Compound & Space group & Case & Method & Result \\
\hline
Sc₂MgN & No. 194 & -1.5% equibiaxial strain in (0001) & r²SCAN & cell volume per atom 17.4 Å³ per atom \\
CeTeF & No. 129 & - & SevenNet-l3i5 (machine-learned potential) & G_Hill 20.21 GPa; polycrystalline Young's modulus (Hill) 53.29 GPa; second-order elastic constant C11 88.30 GPa; second-order elastic constant C12 49.81 GPa; second-order elastic constant C13 32.92 GPa; second-order elastic constant C33 54.36 GPa \\